DFT results

Fm-3m Al(100) on Cmcm CaPtO3(011); r²SCAN+rVV10 (remark: this method failed a lab check: work of separation); interface separation energy: 5.34 J/m²
P212121 BaGeO3(001) on Pnma SnSe(100); r²SCAN+rVV10 with HSE06 band edges; ΔE_v (BaGeO3 relative to SnSe): -3.27 eV; ΔE_c (BaGeO3 relative to SnSe): 1.26 eV
Fm-3m TaC(100)/Cmce BaB2Se6(001); r²SCAN+rVV10; shortest distance across the interface: 2.69 angstrom; interface dipole potential step ΔV: -0.263 eV
I4mm BaSrTi2O6(100) [perovskite (110)] on Fm-3m PbTe(110); r²SCAN+rVV10; interface separation energy: 0.573 J/m²; shortest distance across the interface: 2.43 angstrom; interface dipole potential step ΔV: -0.565 eV
Fm-3m HfN(100)/Pm-3m NbO(100); r²SCAN+rVV10; interface separation energy: 2.48 J/m²; shortest distance across the interface: 2.26 angstrom; ΔΦ (HfN relative to NbO): -0.906 eV
F-43m GaSb(110) on Ia-3 Lu2O3(110); r²SCAN+rVV10 with HSE06 band edges; ΔE_v (GaSb relative to Lu2O3): 2.70 eV; ΔE_c (GaSb relative to Lu2O3): -2.41 eV
Zr3Re3OsBe2 (space group P4322); DFT (r2SCAN); modulus of rigidity: 75 GPa; tensile modulus: 201 GPa
R-3c TeO3(01-12) on R-3c Ga2O3(10-11), fit 4; r²SCAN+rVV10 with HSE06 band edges; ΔE_v (TeO3 relative to Ga2O3): 0.200 eV; ΔE_c (TeO3 relative to Ga2O3): -1.29 eV